Computed values

## Bi2Cd (I4122, no. 98)
r²SCAN+rVV10 results
ρλ product along the least favorable axis: 266 ×10⁻¹⁶ Ω m²

## Al3Ga2Zn3 (Immm, no. 71)
DFT (r2SCAN) results
3d-projected electron count per Zn site in the occupied bands: 9.9
Zn 3d-band center vs. EF (occupied states): -7.96 eV
4s-projected electron count per Ga site in the occupied bands: 1.2
Ga 4s-band center vs. EF (occupied states): -5.88 eV
4p-projected electron count per Ga site in the occupied bands: 2.2
Ga 4p-band center vs. EF (occupied states): -4.60 eV

## Ge3AsP2 (C2/m, no. 12)
r²SCAN+rVV10 results
electron effective mass at 18° from the normal to the ab plane: 0.26 m₀
effective mass of electrons along the crystallographic b axis: 0.40 m₀
electron effective mass at 18° from the a axis: 0.87 m₀

## Mg14CaSb (Amm2, no. 38)
DFT (r2SCAN) results
Fermi-level DOS including spin-orbit effects: 0.38 per eV per atom

## SrPdUO6 (P-31c)
r²SCAN shifted to the HSE06 gap results
long-wavelength refractive index: 2.20
high-frequency relative permittivity: 4.83
real part of the complex refractive index at 589 nm: 2.30
optical birefringence (λ → ∞): 0.240
birefringence at 589 nm: 0.289
Abbe coefficient: 14

## TaEu3O6 (R-3, no. 148)
DFT (r2SCAN) results
2p-projected electron count per O site in the occupied bands: 4.9
O 2p-band center vs. EF (occupied states): -4.80 eV

## In3Ir2Ca2 (C2/m, no. 12)
DFT (r2SCAN) results
interband contribution to ε2 at 3 eV: 12
interband contribution to ε2 at 5 eV: 6.0

## HgAcIO6 (P312, no. 149)
DFT (r2SCAN) results
5d-projected electron count per Hg site in the occupied bands: 9.9
occupied Hg 5d band center relative to the valence band maximum: -4.83 eV
6d-projected electron count per Ac site in the occupied bands: 1.0
occupied Ac 6d band center relative to the valence band maximum: -3.34 eV
5f-projected electron count per Ac site in the occupied bands: 0.4
occupied Ac 5f band center relative to the valence band maximum: -2.74 eV

## RbH2AsO4 (Fdd2)
DFT (r2SCAN) results
mh* (∥ b): 13 m₀
hole eff. mass (c direction): 25 m₀
mh* along a: 30 m₀

## Fe2IrO6 (Pnnm)
hybrid DFT (HSE06) results
calculated minimum direct band gap: 1.59 eV

## InPt4Gd (F-43m, no. 216)
DFT (r2SCAN) results
dNN(Pt–Pt): 2.68 Å
Gd–Pt nearest-neighbor distance: 3.15 Å
Pt–In nearest-neighbor distance: 3.15 Å

## BaVO(H2PO4)(PO4)·H2O (P21/c, no. 14)
r²SCAN+U shifted to the HSE06 gap results
long-wavelength refractive index: 1.69
high-frequency relative permittivity: 2.85
real part of the complex refractive index at 589 nm: 1.71
optical birefringence (λ → ∞): 0.115
birefringence at 589 nm: 0.123
Abbe coefficient: 53

## Cs2PuI2Cl4 (C2/m)
r²SCAN+U results
formation energy from the elements: -2.0 eV per atom

## CrCuBaTe3 (P21/m, no. 11)
r²SCAN+rVV10 results
effective mass of electrons: 1.60 m₀

## Pu2BrCl4 (R-3m, no. 166)
r²SCAN+U results
ρλ product along the least favorable axis: 193 ×10⁻¹⁶ Ω m²
current spin polarization: 100 %

## AgBaSi2 (Cmcm, no. 63)
DFT (r2SCAN) results
Bader volume averaged over Ba sites: 25.7 Å3
Bader volume averaged over Ag sites: 21.1 Å3
Bader volume averaged over Si sites: 23.2 Å3

## Bi4NbTi4 (I4/m, no. 87)
DFT (r2SCAN) results
Vzz(Ti): -1.24 ×10²¹ V/m²
(Vxx − Vyy)/Vzz at the Ti site: 0.80
size of the Ti NMR quadrupolar coupling CQ: 7.42 MHz
highest nuclear quadrupole resonance frequency of titanium: 1.48 MHz
Vzz(Nb): -4.77 ×10²¹ V/m²
(Vxx − Vyy)/Vzz at the Nb site: 0.00

## A-type Ce2O3
r²SCAN+U results
Ce–O nearest-neighbor distance: 2.33 Å

## NpRb5O6 (C2/m, no. 12)
DFT (r2SCAN) results
2p-projected electron count per O site in the occupied bands: 4.8
occupied O 2p band center relative to the valence band maximum: -1.41 eV

## AlAuSc2 (P4/mmm, no. 123)
DFT (r2SCAN) results
CIE L*: 74
color coordinate a*: -2
CIELAB yellow-blue coordinate b*: 4
C*ab: 5

## CuRh2W (Pmmn, no. 59)
DFT (r2SCAN) results
N(EF): 0.42 per eV per atom

## SnBiP2 (R-3m)
DFT (r2SCAN) results
CIE L*: 91
color coordinate a*: 0.00
CIELAB yellow-blue coordinate b*: -2
C*ab: 2

## YPmK2O4 (P2/m, no. 10)
r²SCAN shifted to the HSE06 gap results
remark: 4f levels left out
direct absorption edge (α = 1 μm⁻¹): 5.45 eV
calculated onset energy in excess of the band gap Eg: 0.13 eV
direct absorption edge (α = 10 μm⁻¹): 5.73 eV
optical absorption coefficient for vertical transitions at a wavelength of 589 nm: 0.00 per μm
theoretical maximum power conversion efficiency of a 0.5 μm thick solar cell from direct absorption: 0.0 %

## Sc2PBr2 (P-3m1, no. 164)
r²SCAN+rVV10 results
Vzz(Sc): 0.04 ×10²¹ V/m²
(Vxx − Vyy)/Vzz at the Sc site: 0.00
size of the Sc NMR quadrupolar coupling CQ: 0.215 MHz
highest nuclear quadrupole resonance frequency of scandium: 0.046 MHz
Vzz(P): -0.07 ×10²¹ V/m²
(Vxx − Vyy)/Vzz at the P site: 0.00

## Sn2NiSc6 (P-62m, no. 189)
DFT (r2SCAN) results
shear elastic modulus: 42.6 GPa
E: 108 GPa
Poisson's coefficient ν: 0.27
density ρ: 4.74 g/cc
bulk modulus B: 76.2 GPa
universal elastic anisotropy index: 0.66

## BiMg2Sc (P4/mmm, no. 123)
DFT (r2SCAN) results
elastic stiffness constant C11: 80.5 GPa
elastic stiffness constant C12: 49.3 GPa
elastic stiffness constant C13: 36.7 GPa
elastic stiffness constant C33: 53.7 GPa
elastic stiffness constant C44: 18.7 GPa
elastic stiffness constant C66: 32.1 GPa

## RhMn3Ti4 (Pmmm, no. 47)
DFT (r2SCAN) results
elastic stiffness constant C11: 251 GPa
elastic stiffness constant C12: 73.2 GPa
elastic stiffness constant C13: 66.8 GPa
elastic stiffness constant C22: 238 GPa
elastic stiffness constant C23: 105 GPa
elastic stiffness constant C33: 193 GPa

## Ga6Ir4La (P-6m2, no. 187)
DFT (r2SCAN) results
volume per atom: 17 Å³/atom

## Ba3Ga2Sn4 (C2/m)
DFT (r2SCAN) results
ħω_p (intraband, unscreened): 2.98 eV
smallest eigenvalue of the unscreened plasma frequency tensor: 2.65 eV
lowest bulk plasmon energy: 10.81 eV
solar absorptivity of the opaque material: 57 %
VLT (10 nm film): 27 %
width of the hyperbolic region: 0.00 eV

## NiLa10Si5 (Fmm2, no. 42)
DFT (r2SCAN) results
d ln M/d ln V: 3.45
bulk modulus B: 48.0 GPa

## Rh2NiScB (P4/mmm, no. 123)
DFT (r2SCAN) results
formation energy from the elements: -0.7 eV per atom

## FeYSbO6 (P312, no. 149), 121Sb Mössbauer spectrum
DFT (r2SCAN) results
Sb isomer shift relative to InSb: 8.01 mm/s
eQV_zz(Sb): -3.36 mm/s
Vzz(Sb): 7.65 ×10²¹ V/m²
(Vxx − Vyy)/Vzz at the Sb site: 0.07